First-principles data

D022 titanium trialuminide in I4/mmm (+3% biaxial strain parallel to (001)) was studied in EAM (force field) (remark: doubtful: it relaxed to a cell whose proportions differ from the given one's by over 8%), where its mean atomic volume equals 17.0 A^3/atom.